{"formula": "surface step MoF6* + Si* → MoF5* + SiF* on the Mo/Si-terminated (110) surface of tetragonal MoSi2", "xc": "RPBE//rev-vdW-DF2", "remark": "this method puts whole depositions too far uphill", "energy of reaction with all species adsorbed separately [eV]": -1.56}
{"formula": "reaction 1/4 [CuCl]4(g) + 1/2 HCOOH(g) → Cu(s) + 1/2 CO2(g) + HCl(g)", "xc": "RPBE//rev-vdW-DF2", "remark": "this method missed its lab check, putting depositions too far uphill", "reaction energy without zero-point or thermal corrections [eV]": 0.01, "Gibbs free energy of reaction at 200 °C and 1 bar partial pressure of each gas [eV]": -0.45, "Gibbs free energy of reaction at 300 °C and 1 bar partial pressure of each gas [eV]": -0.53, "Gibbs free energy of reaction at 400 °C and 1 bar partial pressure of each gas [eV]": -0.61}
{"formula": "ZnTe (F-43m) with In on 6.25% of the Zn sites (1.1×10²¹ cm⁻³)", "case": "periodic array of neutral dopants, at the undoped r2SCAN+rVV10 lattice, no spin-orbit coupling", "xc": "HSE06 on r2SCAN geometries", "remark": "not checked against measurements; unreliable, as the coarse k-mesh may polarize the carriers falsely; its carriers are neither clearly free nor bound", "mag. moment/dopant [Bohr magnetons]": 1, "magnetic moment of the indium atom [Bohr magnetons]": 0.28, "spin moment on the atoms adjacent to In [Bohr magnetons]": 0.42}
{"formula": "Si on C's site near the interface of Al2O3 on 4H-SiC(0001)", "case": "0.5 Å into the 4H-SiC from interface 2, the C face, (000-1), of 4H-SiC against Al2O3, at a site bonded to 1 O + 3 Si, Fermi level at the VBM of 4H-SiC, against Si and graphite", "xc": "HSE06", "remark": "one site in one model; not converged with the cell's size; not checked against measurements", "E_form(q = +1) [eV]": 0.39}
{"formula": "ZnO, layered hexagonal, buckling suppressed by constraint, Zr dopant on 4.17% and compensating V_cation on 4.17% of cation sites", "case": "cell and ions relaxed to zero stress, single Zn44Zr2O48 SQS cell", "xc": "LDA", "remark": "the same calculation in HSE06 missed its lab check", "calculated electronic band gap (counting any defect levels) [eV]": 0.96}
{"formula": "the reaction Al(CH3CH(CH2)CH3)2(Me-amd)* → Al(CH3CH(CH2)CH3)(Me-amd)* + CH3CH(CH2)CH3* on Al/Cu-terminated η2-CuAl(001) (axes b < c < a)", "case": "Me-amd: N,N'-dimethylacetamidinate", "xc": "harmonic transition-state theory on optB88-vdW//rev-vdW-DF2", "remark": "the same calculation in rev-vdW-DF2 missed its lab check on barriers", "log10 kf(200 °C) in s⁻¹": 8.6, "log10 kf(300 °C) in s⁻¹": 9.6, "log10 kf(400 °C) in s⁻¹": 10.3, "lg(k_rev/s⁻¹) at 300 °C, site-normalised, unit coverages": 0.3, "log10 of the reactive uptake coefficient per gas-surface collision at T = 300 °C": 0.0}
{"formula": "complex of Ti(CH3)4 with Al(CH3)2I formed when Ti(CH3)3I and Al(CH3)3 exchange ligands in the gas phase", "case": "spin-zero state", "xc": "ωB97X-D3(BJ)", "S − S(separated reactants) at 298 K and 1 bar [J/(mol K)]": -204.7, "length of the additional Ti-Al bond between the two reactants [Å]": 2.77, "Ti-Al Mayer bond order (extra bond between the reactants)": 0.19, "length of the additional Ti-C bond between the two reactants [Å]": 2.82, "Ti-C Mayer bond order (extra bond between the reactants)": 0.18, "Hirshfeld charge of the first reactant fragment [e]": 0.00}
{"formula": "the gas-phase dissociative ionization e⁻ + BMe2Ph → BMe2⁺ + Ph + 2 e⁻", "xc": "PBE0-D3(BJ)//ωB97X-D3(BJ)", "remark": "not checked against measurements", "Eth (thermochemical, 0 K) [eV]": 10.89}
{"formula": "amorphous GaZnO_x (Ga/Zn = 2/1)", "case": "Zn atom (bonded to 3 O and 1 H; to 4 O without the defect; 1.71 Å from the defect) at an O vacancy holding one H (charge +1; as H on metal; the missing O was bonded to 2 Ga and 1 Zn; nearest metals Ga at 1.7 Å, Zn at 1.8 Å, Ga at 3.0 Å, Zn at 3.3 Å and Ga at 3.5 Å)", "xc": "LAK on r2SCAN geometries", "remark": "such values missed their lab check; a learned potential made the glass", "electric quadrupole interaction constant C_Q(⁶⁷Zn) [MHz]": 14.0}
{"formula": "the gas-phase dissociative ionization e⁻ + CoCp(CO)(SMe2) → CoCp(SMe2)⁺ + CO + 2 e⁻", "xc": "PBE0-D3(BJ)//ωB97X-D3(BJ)", "remark": "not checked against measurements; a ground state's spin is unsure", "Eth (thermochemical, 0 K) [eV]": 7.07}
{"formula": "fluorinated (001) surface of monoclinic HfO2 with a bridging F coverage of 7.6 nm⁻²", "case": "surface Hf atom (bonded to 4 O, 2 F and H; 1.1 Å below the adsorbate-free surface's top heavy atom) beside intact adsorbed B2H6, adsorbed at a surface density of 0.95 × 10¹⁴ per cm²", "xc": "PBEsol ΔSCF on r2SCAN+rVV10 geometries", "remark": "its lab check passed, but had no case like this; one of several forms of this termination; the surface is metastable, as it has a lower form; its calibration, in a metal, may not carry over; at best metastable, as a reacted form is lower; less sure for a transition metal in a compound", "Hf 4f7/2 BE (vs. E_vac of the adsorbate-free surface, one-point calibration to experiment) [eV]": 22.30}
{"formula": "Ho-doped monoclinic ZrO2 (P21/c) with Ho on 6.25% of cation sites and charge-compensating vacancies on 1.56% of O sites", "case": "cell and ions relaxed to zero stress, single Zr30Ho2O63 SQS cell", "xc": "LDA", "remark": "not checked against measurements", "relative energy with respect to the ferroelectric Pca2_1 phase [meV per formula unit]": -29.9}